Calculated properties

Pt5PdCu4 [P4/mmm] / HISS / computed band-gap energy 0.00 eV
BaMg₅Pt₂ [Immm, #71], (010) slab, 4.1 Å film / vdW-DF-C09 / computed band-gap energy 0.00 eV
K2CdSnS4 [I-42m], (001) surface, 16.8 Å film / TASK / electron affinity 4.78 eV
BaPt₂InSn [P1̄, #2] / PBEsol / electronic density of states near the Fermi level (within about 0.4 eV) 0.550 states/eV per atom
B₄P₂AsSb [R3m, #160], (112̄0) slab, 5.1 Å film / vdW-DF2 / work function φ 5.58 eV
Ta3B4 [Immm], Se substituting for B (9-fold site), 1 in 20 / PBEsol / energy of substitution 5.86 eV
CaInF₆ [Fm3̄m, #225], (001) slab, 12.9 Å film / r2SCAN+D3(BJ) / specific surface energy 0.33 J/m2
InGa₂P₃ [Pmn2₁, #31], Ga_P⁰ (next to 1 Ga and 3 In), 24-atom cell, from the pure elements / GAM / E_form 2.44 eV